{"compound": "t-phase ZrO2 (space group P42/nmc) with 6.25 cation% La and 6.25 cation% Nb", "system": "zero pressure, one Zr28La2Nb2O64 SQS", "method": "DFT-r2SCAN", "remark": "not checked against measurements", "mean optical permittivity": 5.09}
{"compound": "tetragonal (P42/nmc) Hf0.5Zr0.5O2 with Al on 6.25% of the cation sites, compensating vacancies on 1.56% of the O sites and uncompensated vacancies on 3.12% of the O sites", "system": "stress-free, one quasi-random Hf15Zr15Al2O61 cell", "method": "DFT-PBEsol", "remark": "not checked against measurements; the cell is held, and may deform if free", "mean optical permittivity": 5.70}
{"compound": "P42/nmc-phase Hf0.5Zr0.5O2 (tetragonal)", "system": "epitaxially strained to the (101) plane of the polar phase at -1% biaxial strain, in its own lowest-energy orientation, single Hf16Zr16O64 SQS", "method": "r2SCAN+rVV10", "remark": "not checked against measurements", "mean optical permittivity": 4.94}
{"compound": "polar orthorhombic (Pca21) HfO2 with Al on 12.5% of the cation sites and Ta on 12.5% of the cation sites", "system": "stress-free, one quasi-random Hf24Al4Ta4O64 cell", "method": "DFT-PBEsol", "remark": "not checked against measurements; the cell is held, and may deform if free", "mean optical permittivity": 5.08}
{"compound": "P42/nmc tetragonal Hf0.5Zr0.5O2, La on 12.5% of cation sites, compensating O vacancies on 3.12% of O sites", "system": "epitaxially strained to the (111) plane of the polar phase at 0% biaxial strain, in its own lowest-energy orientation, single Hf14Zr14La4O62 SQS", "method": "DFT-PBEsol", "remark": "not checked against measurements; the tetragonal cell is distorted, and is tetragonal only on average", "mean optical permittivity": 5.26}
{"compound": "t-phase (P42/nmc) HfO2 with Ce dopants on 12.5% of cation sites filling adjacent cation planes in turn, planes normal to b in the polar phase", "system": "no applied stress or strain, modeled with a Hf28Ce4O64 cell", "method": "DFT-PBEsol", "remark": "not checked against measurements", "mean optical permittivity": 5.54}
{"compound": "tetragonal polymorph of Hf0.5Zr0.5O2 (P42/nmc) with cerium replacing 6.25% of the host cations", "system": "epitaxially strained to the (111) plane of the polar phase at -2% biaxial strain, in its own lowest-energy orientation, single Hf15Zr15Ce2O64 SQS", "method": "DFT-PBEsol", "remark": "not checked against measurements; the tetragonal cell is distorted, and is tetragonal only on average", "mean optical permittivity": 5.35}
{"compound": "tetragonal (P42/nmc) phase of HfO2 with cation-site Sc on 3.12% of cation sites and anion-site H on 1.56% of anion sites", "system": "zero pressure, one Hf31ScO63H SQS", "method": "DFT (LDA)", "remark": "not checked against measurements", "mean optical permittivity": 5.24}
{"compound": "monoclinic (P21/c) ZrO2 with S on 6.25% of the anion sites", "system": "stress-free, Zr32O60S4 cell", "method": "DFT (LDA)", "remark": "not checked against measurements", "mean optical permittivity": 5.91}
{"compound": "tetragonal (P42/nmc) ZrO2 with Ni on 6.25% of the cation sites and compensating vacancies on 3.12% of the O sites", "system": "stress-free, one quasi-random Zr30Ni2O62 cell", "method": "DFT (LDA)", "remark": "not checked against measurements", "mean optical permittivity": 5.66}
{"compound": "polar orthorhombic (Pca21) HfO2 with Tm on 12.5% of the cation sites and compensating vacancies on 3.12% of the O sites", "system": "stress-free, one quasi-random Hf28Tm4O62 cell", "method": "r2SCAN+rVV10", "remark": "not checked against measurements", "mean optical permittivity": 4.60}
{"compound": "P42/nmc-phase HfO2 (tetragonal)", "system": "epitaxial constraint: polar phase (101), biaxial strain 0%, orientation chosen by lowest energy for this phase", "method": "r2SCAN+rVV10", "remark": "not checked against measurements", "mean optical permittivity": 4.77}
{"compound": "P42/nmc tetragonal HfO2, Mn on 9.38% of cation sites, compensating O vacancies on 4.69% of O sites", "system": "zero pressure, one Hf29Mn3O61 SQS", "method": "r2SCAN+rVV10", "remark": "not checked against measurements; the tetragonal cell is distorted, and is tetragonal only on average", "mean optical permittivity": 4.71}
{"compound": "tetragonal (P42/nmc) ZrO2 with Ba on 6.25% of the cation sites and compensating vacancies on 3.12% of the O sites", "system": "clamped to the polar phase's (111) plane at 0% biaxial strain, in its own lowest orientation, one quasi-random Zr30Ba2O62 cell", "method": "r2SCAN+rVV10", "remark": "not checked against measurements; the tetragonal cell is distorted, and is tetragonal only on average", "mean optical permittivity": 5.02}
{"compound": "tetragonal (P42/nmc) HfO2 with Te on 6.25% of the cation sites", "system": "stress-free, one quasi-random Hf30Te2O64 cell", "method": "DFT-HSE06", "remark": "not checked against measurements; the tetragonal cell is distorted, and is tetragonal only on average", "mean optical permittivity": 4.52}
{"compound": "tetragonal (P42/nmc) HfO2 with Ti on 3.12% of the cation sites", "system": "stress-free, one quasi-random Hf31TiO64 cell", "method": "DFT-r2SCAN", "remark": "not checked against measurements", "mean optical permittivity": 4.77}